Calculated properties

SiC_ad → C_ad + Si_ad on the (111) surface of Ir by r2SCAN+rVV10//rev-vdW-DF2 (remark: not checked against measurements) => reaction energy at infinite separation of the adsorbed species -0.71 eV
bare Cu(111) versus amorphous Si3N4 with 4.3 NH2 and 4.3 NH per nm², initial uptake of tetrakis(tert-butoxo)hafnium after the inhibitor pyridine (100 Pa; a full layer wherever it stays), precursor at 10 Pa by transition-state theory on optB88-vdW//r2SCAN+rVV10 (no better than guessing on published processes) (remark: r2SCAN+rVV10 missed its lab check on sticking probabilities; first steps on ideal surfaces, not a film's selectivity; one patch of a glass that a learned potential made; the limits are for a further step that takes 1 s or no time; the slab has a lower form; this approach missed its lab check on selectivity; uptake on Cu(111) is rough) => lower bound on log10 of the ratio of uptake rates, Cu(111) to Si3N4, at 250 °C -3.7, lower bound on log10 of the ratio of uptake rates, Cu(111) to Si3N4, at 350 °C -4.7, upper bound of log_10(r_Cu(111)/r_Si3N4), r = uptake rate, at 250 °C -0.7, upper bound of log_10(r_Cu(111)/r_Si3N4), r = uptake rate, at 350 °C -0.3
samarium-doped HfO2 in the polar Pca2_1 phase, Sm on 6.25% of cation sites with compensating V_O on 1.56% of O sites, σ = 0, single SQS configuration, Hf30Sm2O63 by LDA (remark: not checked against measurements) => ⟨ε_∞⟩ 5.12
3C-SiC (F-43m, cubic), vacant silicon site (Va_Si), 3C polytype, charge -1, spin 3/2, about Td symmetry, nucleus: Si with 4 C at 1.83 to 1.91 Å, 1.83 Å from the atom with the most spin, mean of 12 alike by DD-PBE0 on HSE06 geometries (remark: the isotropic part lacks core polarization) => Si-29 contact hyperfine constant 7.91 MHz, ²⁹Si anisotropic HFCC A_aniso (A∥ = A_iso + 2A_aniso) -0.20 MHz
normal Hf-O bond near the interface of a-HfO2 on a-InGaZnO4, 2.4 Å into the amorphous HfO2 from interface 1, total charge 0, reaction: among the atoms of Hf-O + H2, a step that breaks O-H, Hf-H, Hf-O, Hf-H, Hf-O, Hf-O, Hf-O and Hf-O and forms Zn-O, O-Hf, O-H, Hf-O, Hf-O, Hf-O and O-H by r²SCAN (remark: one path at one site in one model; an end point may not be fully relaxed; not checked against measurements) => relative energy of the initial state (zero: separated neutral site and H2 gas molecule) 1.33 eV
tetragonal ZrO2:Si (P42/nmc, Si at 6.25% of cations), epitaxial constraint: polar phase (001), biaxial strain +2%, orientation of lowest energy for this phase, 1 SQS, Zr30Si2O64 by LDA (remark: not checked against measurements; the tetragonal cell is distorted, and is tetragonal only on average) => calculated band gap (counting any defect levels) 3.9 eV
amorphous In-Ga-Zn-O (In:Ga:Zn = 4:2:3), O atom (neighbours Ga at 1.84 Å (which has 3 O), Zn at 1.90 Å (4 O), In at 2.08 Å (5 O); 2.02 Å from the defect) at an O vacancy holding one H (charge +1; as H on metal; the missing O was bonded to 2 In and 2 Ga; nearest metals Ga at 1.8 Å, Ga at 2.1 Å, In at 2.5 Å, In at 2.5 Å and Zn at 3.2 Å) by HSE06 on r2SCAN geometries (remark: such values missed their lab check; a learned potential made the glass) => oxygen-17 quadrupolar coupling C_Q 5.67 MHz, quadrupole asymmetry parameter η 0.25
amorphous In-Ga-Zn-O (In:Ga:Zn = 1:4:1), Ga atom (bonded to 6 O at 1.92 to 2.04 Å), quenched sample no. 2, free of defects by LAK on r2SCAN geometries (remark: such values missed their lab check; a learned potential made the glass) => ⁷¹Ga quadrupole coupling constant (C_Q) -6.5 MHz
hydroxylated monoclinic HfO2(-111), with 2.3 terminal OH and 2.3 bridging OH per nm², surface Hf atom (bonded to 6 O, and to N of the adsorbate; 1.8 Å below the adsorbate-free surface's top heavy atom; one of 2 alike) beside the adsorbed product of the step O-H* + Mo(NtBu)2(NMe2)2 → O-Mo(NtBu)2(NMe2)* + HNMe2, coverage 0.76 per nm² by PBEsol ΔSCF on r2SCAN+rVV10 geometries (remark: its lab check passed, but had no case like this; its calibration, in a metal, may not carry over; the product may have lower forms; less sure for a transition metal in a compound) => Hf 4f7/2 core ionization energy (relative to the vacuum level of the surface with no adsorbate, calibrated using one experimental peak) 20.98 eV
tetragonal Hf0.5Zr0.5O2:Ti (P42/nmc, Ti at 6.25% of cations), epitaxial constraint: polar phase (111), biaxial strain 0%, orientation of lowest energy for this phase, 1 SQS, Hf15Zr15Ti2O64 by r2SCAN+rVV10 (remark: this method missed its lab check) => energy relative to the polar orthorhombic Pca2_1 film 38.4 meV per formula unit
asymmetric 52.2° Σ75 CSL boundary (3 -4 0)/(2 -11 10) decorated with carbon in RuAl (structure type CsCl), lowest-energy solute arrangement identified, 1.5 per nm² by LAK + Landauer transport (remark: the same calculation in r2SCAN missed its lab check on pure metals' clean boundaries) => excess specific resistance relative to the clean boundary 0.189 fΩ m², Sharvin-corrected specific resistance 1.60 fΩ m², R̄ (incident from (3 -4 0) grain) 68.4 %, R̄ (incident from (2 -11 10) grain) 68.6 %, Landauer conductance per unit area 0.4275 ×10¹⁵ S/m²
loss of NH2 from B(NH2)3 to give B(NH2)2 in the gas phase by B2GP-PLYP-D3(BJ)//ωB97X-D3(BJ) (remark: not checked against measurements) => 0 K bond dissociation energy 5.29 eV
aqueous Si–O cleavage intermediate of Si(OH)3-OSi(OH)3 (cluster model for SiO2) with F⁻ as the attacking species, 3 further explicit waters, etchant at 1 mol/L, associative path; at this point: adduct by ωB97M-V/SMD//B3LYP-D4 => Wiberg bond index of the Si–O bond to the leaving group 0.53, partial charge on the central Si from IAO population analysis 1.91 e, intrinsic atomic orbital (IAO) charge of the departing oxygen -1.03 e, Si–F Wiberg index for the newly created bond 0.48
amorphous In-Ga-Zn-O (In:Ga:Zn = 5:1:3), O atom (bonded to 2 In, 1 Ga and 1 Zn; 2.62 Å from the defect) at interstitial H (charge -1; as H on metal; nearest metals In at 1.8 Å, Zn at 1.9 Å, In at 2.3 Å, Ga at 2.5 Å and Zn at 3.4 Å) by r²SCAN (remark: such values missed their lab check; a learned potential made the glass; usually not the lowest form at this charge) => oxygen-17 quadrupolar coupling C_Q 3.51 MHz, quadrupole asymmetry parameter η 0.12
gas-phase dissociative electron attachment e⁻ + Si(OH)(OMe)2 → Si(OH)(OMe) + OCH3⁻ by PBE0-D3(BJ)//ωB97X-D3(BJ) (remark: not checked against measurements) => thermochemical onset at 0 K 1.41 eV
bare Ru(0001) versus methylated amorphous SiO2 (a model of SiOCH), with 2.8 Si-CH3 and 1.4 OH per nm², initial uptake of (2,4-dimethylpentadienyl)(ethylcyclopentadienyl)ruthenium after the inhibitor acetylacetone (enol) (100 Pa; a full layer wherever it stays), precursor at 10 Pa by transition-state theory on rev-vdW-DF2//r2SCAN+rVV10 (no better than guessing on published processes) (remark: this method missed its lab check on sticking probabilities; first steps on ideal surfaces, not a film's selectivity; one patch of a glass that a learned potential made; the slab may have a lower form; this approach missed its lab check on selectivity; uptake on Ru(0001) may be too high; uptake on SiOCH may be too low) => log10 of the relative uptake rate on Ru(0001) versus SiOCH at 250 °C -0.6, log10 of the relative uptake rate on Ru(0001) versus SiOCH at 350 °C -0.6
Si dangling bond with two N and one O back bonds near the Si(001)/Si4O5N2 interface, 4.1 Å into the amorphous Si4O5N2 from interface 1, total charge 0, reaction: Si-H + HF → Si-F + H2 by HSE06 + transition-state theory with a kT/h prefactor (remark: one path at one site in one model; an end point may not be fully relaxed; more than one step, with one saddle converged; not checked against measurements) => log10(k_f/s⁻¹) with zero-point energy correction at 125 °C 0.1, log10(k_f/s⁻¹) with zero-point energy correction at 400 °C 5.6
Co2(CO)8/SiH2I2 thermal ALD of CoSi2 (Co2(CO)8 dosed first) on Si-terminated CoSi2(111), doses: 10 Pa for 2 s then 100 Pa for 10 s, with 5 s purges by a mean-field microkinetic model on optB88-vdW//rev-vdW-DF2 (worse than guessing on published processes) (remark: this model missed its lab check; growth from the precursor alone may be false; the model has no sink for the precursor's carbon, so any that stays limits growth; unlimited, CVD-like growth from an endless supply of gas, with solid C favoured) => net number of Co atoms deposited per unit area per cycle at 400 °C 14 atoms/nm², net number of Si atoms deposited per unit area per cycle at 400 °C 28 atoms/nm²
rock-salt GaN co-doped with 8.33 at.% Zn and 8.33 at.% Si (cation basis), σ = 0, single SQS configuration, Ga40Zn4Si4N48 by HSE06 on r2SCAN+rVV10 geometries (remark: this method missed its lab check) => calculated band gap (counting any defect levels) 2.0 eV
amorphous Al2O3 with 7.2 F per nm², C atom (bonded to 2 H, C and S) of intact adsorbed EtSH, coverage 0.90 per nm² by HSE06 ΔSCF on r2SCAN+rVV10 geometries (remark: its lab check passed, but had no case like this; one small patch, and a learned potential made the glass; the surface is metastable, as it has a lower form; a bond of the surface opens) => C 1s core ionization energy (relative to the vacuum level of the surface with no adsorbate, calibrated using one experimental peak) 292.28 eV
gas-phase dissociative ionization e⁻ + NMe2Pr → CH2NMe2⁺ + C2H5 + 2 e⁻, parent molecule: N,N-dimethylpropylamine by PBE0-D3(BJ)//ωB97X-D3(BJ) => thermochemical onset at 0 K 8.82 eV
MgF2 (110) surface, ligand transfer F* + Hacac → acac* + HF, which hands acac to a top Mg atom (originally bonded to 5 F), surface unit cell of 1.58 nm² by rev-vdW-DF2//r2SCAN+rVV10 (remark: not checked against measurements; the product has a lower form) => reaction energy ΔE = E(separated products) − E(separated reactants) 0.63 eV, product desorption energy 0.31 eV
a-HfO2/a-InGaZn4O7 interface with a nearby oxygen vacancy, interface 1, depth 0.6 Å into a-InGaZn4O7, CN(Ga) = 1, CN(Hf) = 1, CN(Zn) = 1, Fermi energy at the a-InGaZn4O7 VBM, molecular O2 as reference by HSE (remark: one site in one model; not converged with the cell's size; not checked against measurements) => ΔE_f, charge state +1 2.09 eV
TiAl3-type TaPd3 by GGA-PBEsol (remark: not checked against measurements) => total EPC strength λ 0.170, transport electron-phonon coupling constant λ_tr along a 0.174, c-axis transport electron–phonon coupling constant 0.172, ω_log 16.0 meV
gas-phase reaction Al(CH3CH(CH3)O)(CH3)2 → AlH(CH3)2 + CH3C(CH3)O by transition-state theory on PBE0-D3(BJ) with Lindemann falloff (remark: the same calculation in ωB97M-V missed its lab check on main-group rates; the saddle lies below the separated products) => lg(k/s⁻¹) at 300 °C in 100 Pa of N2 0.8
Ruddlesden-Popper phase Sr2TiO4 with 1 Ca substituted for Sr in a cell of 4 formula units, stress-free, space group Cm, the ideal Ruddlesden-Popper cell's axes a ≤ b by LDA (remark: not checked against measurements; includes local shifts around the defects) => mean Ti polar displacement along the a axis 0.000 Å, avg. Ti polar shift ∥ b 0.024 Å, polar displacement parallel to c averaged over titanium sites 0.005 Å
one Ta atom filling a single Sc vacancy 2.6 Å beneath the Al/Sc-terminated (111) facet of Al3Sc by rev-vdW-DF2 (remark: this method missed its lab check on pure metals) => substitutional formation energy E_form (Ta supplied by solid tantalum, Sc removed to solid scandium) 0.80 eV, E_seg (vs. equivalent site 4.9 Å deep, negative when this site is preferred) -0.17 eV
surface V_Ru on Ru2Al3(103) (Os2Al3 prototype, Al/Ru termination), bulk-truncated surface, most stable termination by RPBE (remark: not checked against measurements; uses lower magnetic states in which it wasn't relaxed) => effective formation energy (stoichiometric bulk reference, 300 °C) 0.27 eV
cubic InP (F-43m, cubic), tungsten atom occupying an indium lattice site (W_In), q = +1, 2 unpaired spins by GGA-PBEsol => nearest-neighbor W–P distance (4 P atoms) 2.35 Å, W–P stretching force constant for the 4 nearest P neighbors 10.2 eV/Å²
pristine Cu(111), surface Cu atom (bonded to 9 Cu, and to O of the adsorbate; 0.1 Å above the adsorbate-free surface's top heavy atom; one of 2 alike) beside intact adsorbed NO2, θ = 1.14 nm⁻² by r2SCAN on r2SCAN+rVV10 geometries => net Bader charge of the copper atom in the ground state 0.19 e, Q_Bader of Cu (final state, incl. core-hole charge) 0.68 e
Ta(CH3C(CH2)(CH3)N)(ads) on Al3Ta(110) with outermost Al layer by rev-vdW-DF2 => d_C–N of the adsorbed species 1.47 Å
hexagonal Zr5Sn3P (P63/mcm, hexagonal), r2SCAN lattice parameters and atomic positions by HSE => specific Sharvin conductance, (0001) plane 0.360 ×10¹⁵ S/m², specific Sharvin conductance, (10-10) plane 0.249 ×10¹⁵ S/m², specific Sharvin conductance, (11-20) plane 0.253 ×10¹⁵ S/m², specific Sharvin conductance, (10-11) plane 0.336 ×10¹⁵ S/m²